Compound  Space group  Case  Functional  Result
Pt3Ca2Si  P6_3/mmc  -  r²SCAN  platinum electric field gradient (V_zz) -20.3 ×10²¹ V/m²; η of the EFG at Pt 0.55
orthorhombic GeS2  -  -  r2SCAN+rVV10  rms displacement of Ge along the a axis at 298 K 0.109 Å; root-mean-square displacement of germanium atoms along b at 298 K 0.105 Å; Ge c-axis RMS displacement at 298 K 0.139 Å; rms displacement of S along the a axis at 298 K 0.138 Å; root-mean-square displacement of sulfur atoms along b at 298 K 0.140 Å; S c-axis RMS displacement at 298 K 0.174 Å
AuPd6Rh  P4/mmm  -  r²SCAN  gold electric field gradient (V_zz) 2.34 ×10²¹ V/m²; η of the EFG at Au 0.00; size of the Au NMR quadrupolar coupling C_Q 30.9 MHz; highest-frequency Au NQR line 15.5 MHz
C22H14O3  Cc  -  r2SCAN+rVV10  average H Bader charge 0.07 e
Zn3As2O8  P2_1/c  point defect O(i)  r2SCAN with HSE06 band edges  0–0 transition energy for hole capture starting from charge state -2 2.62 eV
MgNi2O4  C2/m  -  r2SCAN+U  effective density of states for holes at T = 300 K 4e+19 per cm³; splitting between the top valence band and the next same-spin band 0.03 eV; energy distance to the opposite-spin VBM 1.16 eV
Tc5Si3  I4/mcm  -  r²SCAN  lowest unscreened intraband plasma energy over electric-field directions 2.51 eV; lowest bulk plasmon energy 23.67 eV; hyperbolic spectral bandwidth Δ(ħω) 0.00 eV
Ga2IrNi  P4/mmm  -  r²SCAN  iridium electric field gradient (V_zz) 3.88 ×10²¹ V/m²; η of the EFG at Ir 0.00
IrNiSr3O6  R-3c  Mössbauer hyperfine parameters of 193Ir  r²SCAN  Ir quadrupole splitting -3.91 mm/s; iridium electric field gradient (V_zz) -24.7 ×10²¹ V/m²; η of the EFG at Ir 0.41
C9H3BCl4F2N2  P-1  -  r2SCAN+rVV10 shifted to the HSE06 gap  calculated blueshift of the absorption onset from the bandgap 0.09 eV; α_dir(589 nm) 1.7 per μm
GaInRh2Fe2Ti2  P-4m2  -  r2SCAN with spin–orbit coupling  μ_orb of Rh (spins ∥ c) 0.014 Bohr magnetons; Fe orbital moment for magnetization along the a axis 0.056 Bohr magnetons
AlCrHf2  P4/mmm  -  r²SCAN  spin wave stiffness D 770 meV Å²; A_exch 3.1 pJ/m